{"formula": "Si dangling bond backed by two Si and one Ge near the SiO2/Si0.5Ge0.5(001) interface, with the Si0.5Ge0.5 strained to Si", "case": "0.8 Å into the Si0.5Ge0.5 from interface 2, total charge 0, reaction: Si• + NH3 → Si-NH2 + H", "xc": "HSE06 + transition-state theory with a kT/h prefactor", "remark": "one path at one site in one model; the bonds that change differ from those named; the released atom ends up bonded, not free; not checked against measurements", "log10 of the zero-point-corrected forward rate per second (at 125 °C)": -6.4, "log10 of the zero-point-corrected forward rate per second (at 400 °C)": 1.7, "log10 of the zero-point-corrected reverse rate per second (at 125 °C)": 2.7, "log10 of the zero-point-corrected reverse rate per second (at 400 °C)": 7.1}
{"formula": "V_O near the SiO2/Si(110) interface", "case": "2.6 Å into the amorphous SiO2 from interface 1, total charge 0, reaction: Si-Si + H2 → Si-H + H-Si", "xc": "r²SCAN+rVV10 + transition-state theory with a kT/h prefactor", "remark": "one path at one site in one model; may include a change elsewhere in the stack; not checked against measurements", "log10 of the zero-point-corrected forward rate per second (at 125 °C)": -14.8, "log10 of the zero-point-corrected forward rate per second (at 400 °C)": -3.3, "log10 of the zero-point-corrected reverse rate per second (at 125 °C)": -22.5, "log10 of the zero-point-corrected reverse rate per second (at 400 °C)": -7.8}
{"formula": "regular Si-O bond near the o-HfO2(100)/a-SiO2 interface", "case": "0.6 Å into the amorphous SiO2 from interface 1, total charge 0, reaction: among the atoms of Si-O + H2O, a step that breaks Hf-O, Hf-O and O-H and forms Hf-O and O-H", "xc": "HISS + transition-state theory with a kT/h prefactor", "remark": "one path at one site in one model; a more direct path may be much lower; not checked against measurements", "log10 of the zero-point-corrected forward rate per second (at 125 °C)": -10.9, "log10 of the zero-point-corrected forward rate per second (at 400 °C)": -0.9, "log10 of the zero-point-corrected reverse rate per second (at 125 °C)": 8.5, "log10 of the zero-point-corrected reverse rate per second (at 400 °C)": 10.5}
{"formula": "regular Ga–O bond near the SiO2/GaN interface on the polar faces", "case": "0.0 Å into the GaN from interface 1, the Ga face, (0001), of GaN against SiO2, total charge 0, reaction: Ga-O + H2 → Ga-H + H-O", "xc": "RPBE + transition-state theory with a kT/h prefactor", "remark": "one path at one site in one model; an end point may not be fully relaxed; not checked against measurements", "log10 of the zero-point-corrected forward rate per second (at 125 °C)": 10.4, "log10 of the zero-point-corrected forward rate per second (at 400 °C)": 11.7, "log10 of the zero-point-corrected reverse rate per second (at 125 °C)": 2.1, "log10 of the zero-point-corrected reverse rate per second (at 400 °C)": 6.8}
{"formula": "V_O near the HfSiO4/Si(001) interface", "case": "2.7 Å into the amorphous HfSiO4 from interface 1, the upper (001) face of Si against HfSiO4, total charge 0, reaction: the O vacancy + H2 → 2 H on its cations", "xc": "HISS + transition-state theory with a kT/h prefactor", "remark": "one path at one site in one model; an end point may not be fully relaxed; more than one step, with one saddle converged; not checked against measurements", "log10 of the zero-point-corrected forward rate per second (at 125 °C)": 4.1, "log10 of the zero-point-corrected forward rate per second (at 400 °C)": 8.0}